DFT results

TlAuK₂O in #11
functional: r2SCAN+rVV10
formation energy: -0.70 eV per atom

ThCaK₂O₄ in #10
functional: r²SCAN
formation energy: -2.89 eV per atom

Rh₃BaAs₂ in #12
functional: r²SCAN
formation energy: -0.75 eV per atom

CuFeSc₂C in #123
functional: r²SCAN
formation energy: -0.33 eV per atom

AlCu₆Mn in #187
functional: r²SCAN
formation energy: -0.10 eV per atom

TiTe in #129
functional: r2SCAN+rVV10
formation energy: -0.79 eV per atom

C₁₆H₁₅BrN₂O₂ in #9
functional: r2SCAN+rVV10
formation energy: -0.18 eV per atom

Cd₂Cl₃F in #12
functional: r2SCAN+rVV10
formation energy: -1.66 eV per atom

InCsS₂ in #15
functional: r2SCAN+rVV10
formation energy: -1.21 eV per atom

Ga₂InTe₄ in #121
functional: r2SCAN+rVV10
formation energy: -0.30 eV per atom

Mg4Sc3S8 in C2/m
functional: r²SCAN
formation energy: -1.87 eV per atom

YAgAu4 in P6/mmm
functional: r²SCAN
formation energy: -0.46 eV per atom

Zn₂PdHf in #216
functional: r²SCAN
formation energy: -0.43 eV per atom

AlZn₅Ca₆ in #65
functional: r²SCAN
formation energy: -0.23 eV per atom

Sr₃PoSe₂ in #164
functional: r2SCAN+rVV10
formation energy: -2.15 eV per atom

Sr6PaO8 in Fm-3m
functional: r²SCAN
formation energy: -3.14 eV per atom

Ti6C2ON3 in C2/m
functional: r²SCAN
formation energy: -1.82 eV per atom

Ga₅Rh₆Zr in #65
functional: r²SCAN
formation energy: -0.79 eV per atom

In₄CuLa in #63
functional: r²SCAN
formation energy: -0.42 eV per atom

Zn₃IrSc₆ in #11
functional: r²SCAN
formation energy: -0.47 eV per atom

V₃Ca₇N₉ in #11
functional: r²SCAN
formation energy: -1.33 eV per atom

Hf₄Mg₂CN in #164
functional: r²SCAN
formation energy: -0.73 eV per atom

LiTlPbCl6 in P-31c
functional: r2SCAN+rVV10
formation energy: -1.36 eV per atom

Cu5Al in Amm2
functional: r²SCAN
formation energy: -0.10 eV per atom

GaTi₃ in #223
functional: r²SCAN
formation energy: -0.33 eV per atom

Cu₂SF in #74
functional: r²SCAN
formation energy: -0.77 eV per atom

ZnAu₂Pd₅ in #139
functional: r²SCAN
formation energy: -0.21 eV per atom

Zn₆ZrY₅ in #65
functional: r²SCAN
formation energy: -0.35 eV per atom

FeMnV₂ in #123
functional: r²SCAN
formation energy: -0.15 eV per atom

Au₂Pd₄Ti₃ in #2
functional: r²SCAN
formation energy: -0.58 eV per atom

Zr2ZnGe in P21/m
functional: r²SCAN
formation energy: -0.67 eV per atom

C₁₁H₁₁N₃O₇ in #2
functional: r2SCAN+rVV10
formation energy: -0.49 eV per atom